| Crystal | Case | Theory | Remark | Result |
|---|---|---|---|---|
| cleavage of the Sn–O bond between Sn(OH)₃ and OIn(OH)₂(H₂O) by HF₂⁻ in aqueous solution (cluster model, In/Ga/Zn/Sn oxide such as IGZO or ITO) | with 3 extra explicit water molecules and 1 M etchant, route where the new group first attaches to the metal | r2SCAN-D4/SMD//B3LYP-D4 | this method missed its lab check; includes the metal's uptake of water; the metal may hold too few waters; forms with a further bridge, which can be much lower, were left out | ΔGRC relative to isolated reactants (T = 25 °C) -104.1 kJ mol⁻¹; G(TS1) − G(separated reactants) for Sn–F formation at 25 °C -79.2 kJ mol⁻¹; Gibbs free energy of TS2 (Sn–F bond formation) relative to the separated reactants at 25 °C -96.9 kJ mol⁻¹ |
| wet chemical oxidation of the Si-Si bond of Si(SiH₃)F₂-SiH₃ (Si cluster model) with aqueous H₂O₂ | etchant 1 mol/L, concerted oxidation, no added explicit water molecules | DLPNO-CCSD(T)/CBS//B3LYP-D4 plus ωB97M-V/SMD solvation | this method missed its lab check | ΔGRC relative to isolated reactants (T = 25 °C) 26.3 kJ mol⁻¹; relative Gibbs energy of the post-reaction complex (25 °C, separated reactants as zero) -544.0 kJ mol⁻¹ |
| the aqueous cleavage of the Si-Si bond of SiH3-SiH3 (a cluster model of silicon) by water | 4 further explicit waters, in pure water, associative path | DLPNO-CCSD(T)/CBS//B3LYP-D4 plus ωB97M-V/SMD solvation | this method missed its lab check | ΔGRC relative to isolated reactants (T = 25 °C) 25.5 kJ mol⁻¹; Gibbs energy change from the separated reactants to the first intermediate (adduct) at 25 °C 132.0 kJ mol⁻¹; G_rel of the second TS (Si–Si bond rupture, 25 °C, zero at the isolated reactants) 143.1 kJ mol⁻¹; ΔG(IM2) relative to isolated reactants (bond cleaved, new group on central atom, T = 25 °C) 122.6 kJ mol⁻¹; ΔG(TS3, 2 H transfers) vs. separated reactants at 25 °C 123.3 kJ mol⁻¹; relative Gibbs energy of the post-reaction complex (25 °C, separated reactants as zero) -47.6 kJ mol⁻¹ |
| bond-cleaving attack of HF, accompanied by HCl, on the Si–N bond of the Si3N4 cluster model Si(NHSiH₃)₂(NH₂)-NH₂ in water | with 3 extra water molecules treated explicitly, 1 mol L⁻¹ preassembled etchant, via an associative pathway | LC-ωPBE-D3(BJ)/SMD//B3LYP-D4 | this method missed its lab check | ΔGRC relative to isolated reactants (T = 25 °C) -33.6 kJ mol⁻¹; G(TS1) − G(separated reactants) for Si–F formation at 25 °C -17.5 kJ mol⁻¹; ΔG(INT) vs. separated reactants (adduct, 25 °C) -113.6 kJ mol⁻¹; relative free energy of TS2 at 25 °C (Si-N cleavage, separated reactants taken as zero) -54.7 kJ mol⁻¹; relative Gibbs energy of the post-reaction complex (25 °C, separated reactants as zero) -148.7 kJ mol⁻¹ |
| HCl-driven scission of the Ge–O bond of Ge(GeH₃)₂(OH)–OGeH₃, a cluster model of native germanium oxide, in aqueous solution | with 3 extra water molecules treated explicitly, 1 mol L⁻¹ preassembled etchant, via an associative pathway | r2SCAN-D4/SMD//B3LYP-D4 | this method missed its lab check | ΔGRC relative to isolated reactants (T = 25 °C) 6.2 kJ mol⁻¹; relative Gibbs energy of TS1 (Ge-Cl bond forming and H transfer, 25 °C, separated reactants taken as zero) 20.6 kJ mol⁻¹; ΔG(INT) vs. separated reactants (adduct, 25 °C) 15.6 kJ mol⁻¹; relative Gibbs energy of the post-reaction complex (25 °C, separated reactants as zero) 1.4 kJ mol⁻¹ |
| the aqueous cleavage of the Sn-N bond of SnF3-NHSn(OH)3 (a cluster model of the oxidised surface of a nitride of Sn) by OH⁻ | 3 further explicit waters, etchant at 1 mol/L, hydrolysis | LC-ωPBE-D3(BJ)/SMD//B3LYP-D4 | this method missed its lab check; includes the metal's uptake of water; the metal may hold too few waters; forms with a further bridge, which can be much lower, were left out | ΔGRC relative to isolated reactants (T = 25 °C) -244.8 kJ mol⁻¹; relative Gibbs energy of the post-reaction complex (25 °C, separated reactants as zero) -237.2 kJ mol⁻¹ |
| wet-etch step in which HF and H₃O⁺ in water jointly break the W-O bond of the WO₃ cluster model WO₂(OH)-OWO₂OH | explicit solvation by 3 extra waters, 1 molar etchant in preassociated form, bond from metal to entering group formed first | ωB97M-V/SMD//B3LYP-D4 | this method missed its lab check; includes the metal's uptake of water; the metal may hold too few waters; forms with a further bridge, which can be much lower, were left out | ΔGRC relative to isolated reactants (T = 25 °C) -28.6 kJ mol⁻¹; relative Gibbs energy of TS1 (W-F bond forming and H transfer, 25 °C, separated reactants taken as zero) -7.7 kJ mol⁻¹; ΔG(INT) relative to isolated reactants (bond unbroken, new metal-bound group other than H₂O, T = 25 °C) -64.9 kJ mol⁻¹; relative Gibbs energy of the post-reaction complex (25 °C, separated reactants as zero) -44.3 kJ mol⁻¹ |
| aqueous cleavage of the Si-Ge bond of SiH2-Ge on an edge of a ten-atom cage cut from silicon and capped with H, as on a (100) face, with Si elsewhere (a cluster model of SiGe) by F⁻ | extra explicit waters: 3, etchant: 1 M, mechanism: associative | ωB97M-V/C-PCM//B3LYP-D4 | this method missed its lab check | ΔGRC relative to isolated reactants (T = 25 °C) 41.8 kJ mol⁻¹; G(TS1) − G(separated reactants) for Si–F formation at 25 °C 49.5 kJ mol⁻¹; Gibbs energy change from the separated reactants to the first intermediate (adduct) at 25 °C 34.0 kJ mol⁻¹; ΔG(IM2) relative to isolated reactants (bond cleaved, new group on central atom, T = 25 °C) 40.8 kJ mol⁻¹; Gibbs energy at 25 °C of the third activated complex (formation of the Si–O bond and transfer of hydrogen) taking the separated reactants as zero 77.5 kJ mol⁻¹; relative Gibbs energy of the post-reaction complex (25 °C, separated reactants as zero) -6.4 kJ mol⁻¹ |
| the aqueous cleavage of the Si-Si bond of SiH(OSiH3)(SiH3)-SiH3 (a cluster model of silicon's native oxide) by water (helped by NH3) | 3 further explicit waters, etchant at 1 mol/L, associative path | PBE0-D3(BJ)/SMD//B3LYP-D4 | this method missed its lab check | ΔGRC relative to isolated reactants (T = 25 °C) 31.0 kJ mol⁻¹; relative Gibbs energy of TS1 (Si-O bond forming and H transfer, 25 °C, separated reactants taken as zero) 40.3 kJ mol⁻¹; Gibbs energy change from the separated reactants to the first intermediate (adduct) at 25 °C 40.3 kJ mol⁻¹; G_rel of the second TS (Si–Si bond rupture, 25 °C, zero at the isolated reactants) 53.7 kJ mol⁻¹; ΔG(IM2) relative to isolated reactants (bond cleaved, new group on central atom, T = 25 °C) 42.3 kJ mol⁻¹; G_rel of the 3rd TS (H transfer, T = 25 °C, zero at separated reactants) 41.6 kJ mol⁻¹ |
| the aqueous oxidation of the Si-Ge bond of SiH2(GeH3)-GeH3 (a cluster model of SiGe) by H2O2 | no further explicit waters, etchant at 1 mol/L, one-step oxidation | ωB97M-V/C-PCM//B3LYP-D4 | this method missed its lab check | ΔGRC relative to isolated reactants (T = 25 °C) 34.4 kJ mol⁻¹; relative free energy of the TS (Si-Ge and O-O cleavage with Si-O and Ge-O formation, separated reactants = 0, 25 °C) 173.5 kJ mol⁻¹; relative Gibbs energy of the post-reaction complex (25 °C, separated reactants as zero) -402.2 kJ mol⁻¹ |
| H₂PO₄⁻-mediated Si–O bond scission in [Si(OH)₃–OB(OH)₃]⁻ (borosilicate glass cluster model) in water | extra explicit waters: 3, etchant: 1 M, mechanism: associative | LC-ωPBE-D3(BJ)/SMD//B3LYP-D4 | this method missed its lab check; continuum solvation is poor at so high a charge | ΔGRC relative to isolated reactants (T = 25 °C) -4.9 kJ mol⁻¹; relative Gibbs energy of TS1 (Si-O bond forming and H transfer, 25 °C, separated reactants taken as zero) 44.8 kJ mol⁻¹; ΔG(INT) vs. separated reactants (adduct, 25 °C) 33.3 kJ mol⁻¹; relative free energy of TS2 at 25 °C (Si-O cleavage, separated reactants taken as zero) 35.5 kJ mol⁻¹; relative Gibbs energy of the post-reaction complex (25 °C, separated reactants as zero) 9.3 kJ mol⁻¹ |
| aqueous cleavage of the Ge-Si bond of Ge(OH)2-Si on an edge of a ten-atom cage cut from silicon and capped with H, as on a (100) face, with Si elsewhere (a cluster model of SiGe) by F⁻ | extra explicit waters: 3, etchant: 1 M, mechanism: associative | ωB97M-V/C-PCM//B3LYP-D4 | this method missed its lab check | ΔGRC relative to isolated reactants (T = 25 °C) 17.3 kJ mol⁻¹; G(TS1) − G(separated reactants) for Ge–F formation at 25 °C 38.7 kJ mol⁻¹; Gibbs energy change from the separated reactants to the first intermediate (adduct) at 25 °C 24.5 kJ mol⁻¹; ΔG(IM2) relative to isolated reactants (bond cleaved, new group on central atom, T = 25 °C) 82.6 kJ mol⁻¹; G_rel of the 3rd TS (H transfer, T = 25 °C, zero at separated reactants) 106.4 kJ mol⁻¹; relative Gibbs energy of the post-reaction complex (25 °C, separated reactants as zero) 41.8 kJ mol⁻¹ |
| OH⁻-mediated Al–O bond scission in the Al₂O₃ model cluster AlF₂(H₂O)-OAl(OH)₂(H₂O) in water | hydrolysis reaction, 3 additional explicit waters, etchant concentration 1 mol/L | ωB97M-V/C-PCM//B3LYP-D4 | this method missed its lab check; includes the metal's uptake of water; the metal may hold too few waters; forms with a further bridge, which can be much lower, were left out | ΔGRC relative to isolated reactants (T = 25 °C) -85.4 kJ mol⁻¹ |
| aqueous cleavage of the Si-H bond of SiH2(CH3)-H (a cluster model of hydrogen-rich SiC or SiCO) by F⁻ | extra explicit waters: 3, etchant: 1 M, mechanism: associative | ωB97M-V/C-PCM//B3LYP-D4 | this method missed its lab check | ΔGRC relative to isolated reactants (T = 25 °C) 36.9 kJ mol⁻¹; G(TS1) − G(separated reactants) for Si–F formation at 25 °C 70.4 kJ mol⁻¹; ΔG(INT) vs. separated reactants (adduct, 25 °C) 60.5 kJ mol⁻¹; ΔG(TS2, Si–H cleavage + H transfer) vs. separated reactants at 25 °C 105.8 kJ mol⁻¹; relative Gibbs energy of the post-reaction complex (25 °C, separated reactants as zero) -24.0 kJ mol⁻¹ |
| OH⁻-mediated Si–N bond scission in the SiCN model cluster SiF₃-NHCH₃ in water | extra explicit waters: 3, etchant: 1 M, mechanism: associative | PBE0-D3(BJ)/SMD//B3LYP-D4 | this method missed its lab check | ΔGRC relative to isolated reactants (T = 25 °C) 35.1 kJ mol⁻¹; G(TS1) − G(separated reactants) for Si–O formation at 25 °C 41.4 kJ mol⁻¹; Gibbs energy change from the separated reactants to the first intermediate (adduct) at 25 °C 13.5 kJ mol⁻¹; ΔG of the second intermediate vs. separated reactants (adduct, 25 °C) -59.8 kJ mol⁻¹; ΔG(TS3, 3 H transfers) vs. separated reactants at 25 °C -28.0 kJ mol⁻¹; free energy of adduct intermediate IM3 with respect to the isolated reactants at 25 °C -68.8 kJ mol⁻¹ |
| aqueous cleavage of the Si-O bond of Si(OH)3-OSO2OH (a cluster model of SiO2 in sulfuric acid) by water (helped by NH3) | extra explicit waters: 3, etchant: 1 M, mechanism: associative | LC-ωPBE-D3(BJ)/SMD//B3LYP-D4 | this method missed its lab check | ΔGRC relative to isolated reactants (T = 25 °C) -96.4 kJ mol⁻¹; G(TS1) − G(separated reactants) for Si–O formation at 25 °C -64.4 kJ mol⁻¹; ΔG(INT) vs. separated reactants (adduct, 25 °C) -82.6 kJ mol⁻¹; relative free energy of TS2 at 25 °C (Si-O cleavage, separated reactants taken as zero) -63.8 kJ mol⁻¹; relative Gibbs energy of the post-reaction complex (25 °C, separated reactants as zero) -101.1 kJ mol⁻¹ |
| aqueous-phase reaction of H2O with SiH(SiH₃)₂-SiH₃ (Si cluster model) that breaks the Si-Si bond | no added explicit waters, c(etchant) = 1 mol dm⁻³, adduct-free direct pathway | r2SCAN-D4/SMD//B3LYP-D4 | this method missed its lab check | ΔGRC relative to isolated reactants (T = 25 °C) 9.4 kJ mol⁻¹; Gibbs energy of the transition state relative to the separated reactants (Si-O forming, Si-Si breaking and H transfer, 25 °C) 179.9 kJ mol⁻¹; relative Gibbs energy of the post-reaction complex (25 °C, separated reactants as zero) -25.6 kJ mol⁻¹ |
| the aqueous cleavage of the Si-N bond of SiF3-N(CH3)2 (a cluster model of SiCN) by HF | 3 further explicit waters, etchant at 1 mol/L, associative path | PBE0-D3(BJ)/SMD//B3LYP-D4 | this method missed its lab check | ΔGRC relative to isolated reactants (T = 25 °C) 29.3 kJ mol⁻¹; relative Gibbs energy of TS1 (Si-F bond forming and H transfer, 25 °C, separated reactants taken as zero) 51.3 kJ mol⁻¹; Gibbs energy change from the separated reactants to the first intermediate (adduct) at 25 °C 16.3 kJ mol⁻¹; ΔG of the second intermediate vs. separated reactants (adduct, 25 °C) -55.6 kJ mol⁻¹; ΔG(isolated reactants → TS3) at 25 °C with the Si-O bond forming in TS3 -39.4 kJ mol⁻¹; free energy of adduct intermediate IM3 with respect to the isolated reactants at 25 °C -70.2 kJ mol⁻¹ |
| acid hydrolysis of the Si–F bond in Si(SiH₃)₃–F (a cluster model of halogen-etched silicon) by H₃O⁺ in aqueous solution | extra explicit waters: 4, etchant: 1 M, mechanism: associative | r2SCAN-D4/SMD//B3LYP-D4 | this method missed its lab check; probably too high, as the hydronium must stay beside the bond | ΔGRC relative to isolated reactants (T = 25 °C) 30.5 kJ mol⁻¹; ΔG(INT) vs. separated reactants (adduct, 25 °C) 72.1 kJ mol⁻¹; relative Gibbs energy of the post-reaction complex (25 °C, separated reactants as zero) 41.5 kJ mol⁻¹ |
| aqueous-phase Si–Si bond scission in the SiH(SiH₃)F-SiH₃ cluster model of Si through acid hydrolysis by H₃O⁺ | extra explicit waters: 3, etchant: 1 M, mechanism: associative | ωB97M-V/SMD//B3LYP-D4 | this method missed its lab check; probably too high, as the hydronium must stay beside the bond | ΔGRC relative to isolated reactants (T = 25 °C) 38.4 kJ mol⁻¹; ΔG(INT) vs. separated reactants (adduct, 25 °C) 58.5 kJ mol⁻¹; free energy of the second transition state (Si–Si bond breaking, 2 hydrogen transfers) with respect to the isolated reactants at 25 °C 157.8 kJ mol⁻¹; relative Gibbs energy of the post-reaction complex (25 °C, separated reactants as zero) -56.5 kJ mol⁻¹ |
| the aqueous cleavage of the Ge-O bond of Ge(OGeH3)(OH)2-OGeH3 (a cluster model of GeO2) by HF2⁻ | 3 further explicit waters, etchant at 1 mol/L, associative path | PBE0-D3(BJ)/SMD//B3LYP-D4 | this method missed its lab check | ΔGRC relative to isolated reactants (T = 25 °C) 13.4 kJ mol⁻¹; G(TS1) − G(separated reactants) for Ge–F formation at 25 °C 36.3 kJ mol⁻¹; Gibbs energy change from the separated reactants to the first intermediate (adduct) at 25 °C 17.1 kJ mol⁻¹; ΔG of TS2 vs. separated reactants (H transfer, 25 °C) 28.1 kJ mol⁻¹; ΔG of the second intermediate vs. separated reactants (adduct, 25 °C) 21.7 kJ mol⁻¹; ΔG(separated reactants → Ge-O cleavage TS3) at 25 °C 33.6 kJ mol⁻¹ |
| aqueous silicon oxynitride etch step in which water breaks the Si-O bond of the model cluster Si(NH₂)₃-OSiH₃ with the help of NH₃ | extra explicit waters: 3, etchant: 1 M, mechanism: associative | PBE0-D3(BJ)/SMD//B3LYP-D4 | this method missed its lab check | ΔGRC relative to isolated reactants (T = 25 °C) 10.5 kJ mol⁻¹; relative Gibbs energy of TS1 (Si-O bond forming and H transfer, 25 °C, separated reactants taken as zero) 39.9 kJ mol⁻¹; Gibbs energy change from the separated reactants to the first intermediate (adduct) at 25 °C 41.0 kJ mol⁻¹; ΔG of the second intermediate vs. separated reactants (adduct, 25 °C) -9.3 kJ mol⁻¹; ΔG(separated reactants → Si-O cleavage TS3) at 25 °C 58.2 kJ mol⁻¹; relative Gibbs energy of the post-reaction complex (25 °C, separated reactants as zero) -19.7 kJ mol⁻¹ |
| water attack on cluster-modeled SiO₂ (Si(OSiH₃)(OH)₂-OSiH₃) with Si-O bond rupture in aqueous solution | associative mechanism, in pure water, 4 extra water molecules treated explicitly | PBE0-D3(BJ)/SMD//B3LYP-D4 | this method missed its lab check | ΔGRC relative to isolated reactants (T = 25 °C) 8.5 kJ mol⁻¹; G(TS1) − G(separated reactants) for Si–O formation at 25 °C 63.9 kJ mol⁻¹; Gibbs energy change from the separated reactants to the first intermediate (adduct) at 25 °C 56.3 kJ mol⁻¹; TS2 free energy vs. free reactants (2 H transfers, 25 °C) 74.1 kJ mol⁻¹; ΔG of the second intermediate vs. separated reactants (adduct, 25 °C) 75.6 kJ mol⁻¹; free energy of adduct intermediate IM3 with respect to the isolated reactants at 25 °C 75.2 kJ mol⁻¹ |
| water attack on cluster-modeled MoO₃ (MoO₂(OH)-OMoO₂OH) with Mo-O bond rupture in aqueous solution | pure-water hydrolysis, 4 explicit water molecules added | PBE0-D3(BJ)/SMD//B3LYP-D4 | this method missed its lab check; includes the metal's uptake of water; the metal may hold too few waters; forms with a further bridge, which can be much lower, were left out | ΔGRC relative to isolated reactants (T = 25 °C) -3.3 kJ mol⁻¹; relative Gibbs free energy of the Mo–O cleavage TS at 25 °C (separated reactants = 0) 9.0 kJ mol⁻¹; relative Gibbs energy of the post-reaction complex (25 °C, separated reactants as zero) 15.6 kJ mol⁻¹ |
| H₂O₂-mediated Sn–O bond scission in the SnO model cluster Sn(OH)-OSnOH in water without cleavage of the etchant's O–O bond | with 3 extra explicit water molecules and 1 M etchant, route where the new group first attaches to the metal | ωB97M-V/C-PCM//B3LYP-D4 | this method missed its lab check; includes the metal's uptake of water; the metal may hold too few waters; forms with a further bridge, which can be much lower, were left out | ΔGRC relative to isolated reactants (T = 25 °C) -90.1 kJ mol⁻¹; Gibbs energy of the first transition state relative to the separated reactants (Sn-O forms, Sn-O breaks and H transfer, 25 °C) -77.8 kJ/mol; Gibbs free energy at 25 °C of intermediate Int1 (after the metal binds a new ligand other than water, before bond cleavage) referenced to the infinitely separated reactants -95.4 kJ mol⁻¹; relative free energy of the bond-intact second intermediate bearing a new non-aqua ligand on the metal (25 °C, sum of isolated reactants set to zero) -85.3 kJ mol⁻¹; G(TS3, Sn-O breaking + H transfer) − G(separated reactants) at 25 °C -57.9 kJ mol⁻¹; relative Gibbs energy of the post-reaction complex (25 °C, separated reactants as zero) -89.0 kJ mol⁻¹ |
| OH⁻ cleavage of the Ge-O bond in Ge(SiH₃)₃-OH, a cluster model of SiGe, in aqueous solution | extra explicit waters: 3, etchant: 1 M, mechanism: associative | r2SCAN-D4/SMD//B3LYP-D4 | this method missed its lab check | ΔGRC relative to isolated reactants (T = 25 °C) 1.5 kJ mol⁻¹; relative Gibbs energy of TS1 (Ge-O bond forming and H transfer, 25 °C, separated reactants taken as zero) 25.5 kJ mol⁻¹; ΔG(INT) vs. separated reactants (adduct, 25 °C) 26.3 kJ mol⁻¹; ΔG(separated reactants → TS2) for Ge–O bond cleavage with transfer of hydrogen at 25 °C 24.4 kJ mol⁻¹; relative Gibbs energy of the post-reaction complex (25 °C, separated reactants as zero) 0.1 kJ mol⁻¹ |
| the aqueous cleavage of the Si-O bond of Si(OSiH3)(OH)2-OH (a cluster model of SiO2) by OH⁻ | 3 further explicit waters, etchant at 1 mol/L, associative path | ωB97M-V/C-PCM//B3LYP-D4 | this method missed its lab check | ΔGRC relative to isolated reactants (T = 25 °C) -18.6 kJ mol⁻¹; G(TS1) − G(separated reactants) for Si–O formation at 25 °C 28.9 kJ mol⁻¹; ΔG(INT) vs. separated reactants (adduct, 25 °C) 3.0 kJ mol⁻¹; ΔG(separated reactants → TS2) for Si–O bond cleavage with transfer of hydrogen at 25 °C 32.2 kJ mol⁻¹; relative Gibbs energy of the post-reaction complex (25 °C, separated reactants as zero) -19.4 kJ mol⁻¹ |
| the aqueous cleavage of the Si-Ge bond of SiH3-GeH3 (a cluster model of SiGe) by water (helped by NH3) | 3 further explicit waters, etchant at 1 mol/L, direct path with no adduct | LC-ωPBE-D3(BJ)/SMD//B3LYP-D4 | this method missed its lab check | ΔGRC relative to isolated reactants (T = 25 °C) 28.2 kJ mol⁻¹; ΔG‡(TS1) from separated reactants for Si–O formation, Si–Ge cleavage and H transfer at 25 °C 74.4 kJ mol⁻¹; Gibbs energy with respect to the infinitely separated reactants of the intermediate with the bond cleaved and a new group attached to the centre at 25 °C 61.4 kJ mol⁻¹; ΔG of TS2 vs. separated reactants (H transfer, 25 °C) 59.3 kJ mol⁻¹; relative Gibbs energy of the post-reaction complex (25 °C, separated reactants as zero) -33.8 kJ mol⁻¹ |
| cluster-model (Si10, H-capped, (100)-like) edge SiHF-Si bond under oxidation by H₂O₂ with HF in aqueous solution | 3 extra explicit H2O, preassociated etchant at 1 mol/L, multistep oxidation | r2SCAN-D4/SMD//B3LYP-D4 | this method missed its lab check | ΔGRC relative to isolated reactants (T = 25 °C) 24.1 kJ mol⁻¹; relative Gibbs energy of TS1 (Si-O bond forming and H transfer, 25 °C, separated reactants taken as zero) 45.2 kJ mol⁻¹; ΔG(INT) vs. separated reactants (adduct, 25 °C) 38.9 kJ mol⁻¹; Gibbs free energy change from the separate reactants to transition state 2 (Si–O bond formation, Si–Si and O–O bond rupture, H transfer) at 25 °C 34.9 kJ mol⁻¹; relative Gibbs energy of the post-reaction complex (25 °C, separated reactants as zero) -467.0 kJ mol⁻¹ |
| the aqueous cleavage of the Si-Si bond of SiHF-Si on an edge of a ten-atom cage cut from silicon and capped with H, as on a (100) face (a cluster model of silicon) by HF with H3O⁺ | 3 further explicit waters, etchant at 1 mol/L, its parts already together, associative path | PBE0-D3(BJ)/SMD//B3LYP-D4 | this method missed its lab check | ΔGRC relative to isolated reactants (T = 25 °C) 26.9 kJ mol⁻¹; ΔG(INT) vs. separated reactants (adduct, 25 °C) 54.7 kJ mol⁻¹; free energy of the second transition state (Si–Si bond breaking, 2 hydrogen transfers) with respect to the isolated reactants at 25 °C 108.7 kJ mol⁻¹; relative Gibbs energy of the post-reaction complex (25 °C, separated reactants as zero) -40.5 kJ mol⁻¹ |
| Si–O scission (cluster: Si(CH₃)(OH)₂-OSi(OH)₃, model for: low-k OSG, etchant: aq. H₂F₃⁻) | extra explicit waters: 3, etchant: 1 M, mechanism: associative | ωB97M-V/SMD//B3LYP-D4 | this method missed its lab check | ΔGRC relative to isolated reactants (T = 25 °C) -0.3 kJ mol⁻¹; Gibbs energy change at 25 °C on going from the separated reactants to transition state 1 (Si-F formation accompanied by 2 H transfers) 61.1 kJ mol⁻¹; Gibbs energy change from the separated reactants to the first intermediate (adduct) at 25 °C 50.4 kJ mol⁻¹; ΔG of the second intermediate vs. separated reactants (adduct, 25 °C) 43.9 kJ mol⁻¹; ΔG(separated reactants → Si-O cleavage TS3) at 25 °C 47.4 kJ mol⁻¹; relative Gibbs energy of the post-reaction complex (25 °C, separated reactants as zero) -8.4 kJ mol⁻¹ |
| Si-Si bond-breaking attack of NH₂O⁻(aq) on the SiH(SiH₃)(OH)-SiH₃ cluster model of silicon | extra explicit waters: 3, etchant: 1 M, mechanism: associative | ωB97M-V/SMD//B3LYP-D4 | this method missed its lab check | ΔGRC relative to isolated reactants (T = 25 °C) -17.9 kJ mol⁻¹; relative Gibbs energy of TS1 (Si-O bond forming and H transfer, 25 °C, separated reactants taken as zero) 9.2 kJ mol⁻¹; Gibbs energy change from the separated reactants to the first intermediate (adduct) at 25 °C -15.9 kJ mol⁻¹; G_rel of the second TS (Si–Si bond rupture, 25 °C, zero at the isolated reactants) 10.1 kJ mol⁻¹; ΔG(IM2) relative to isolated reactants (bond cleaved, new group on central atom, T = 25 °C) -6.2 kJ mol⁻¹; G_rel of the 3rd TS (H transfer, T = 25 °C, zero at separated reactants) -5.1 kJ mol⁻¹ |